First-principles data

According to B2GP-PLYP-D3(BJ)//ωB97X-D3(BJ), the gas-phase dissociative ionization e⁻ + RuCpH → RuH + Cp⁺ + 2 e⁻ (remark: not checked against measurements) has a thermochemical threshold energy at 0 K of 12.26 eV.
According to r2SCAN-D4//ωB97X-D3(BJ), the appearance of I⁺ from gaseous CF₂I under electron impact (co-products: CF₂ + 2 e⁻) (remark: not checked against measurements) has a thermochemical threshold energy at 0 K of 11.56 eV.
According to PBE0-D3(BJ)//ωB97X-D3(BJ), the gas-phase dissociative electron attachment e⁻ + OsMe3 → OsMe2⁻ + CH3 (remark: not checked against measurements) has a thermochemical threshold energy at 0 K of 1.73 eV.
At the PBE0-D3(BJ)//ωB97X-D3(BJ) level, gas-phase negative ion formation via e⁻ + BOCl₂ → BOCl⁻ + Cl (remark: not checked against measurements) shows a thermochemical threshold energy at 0 K of 1.05 eV.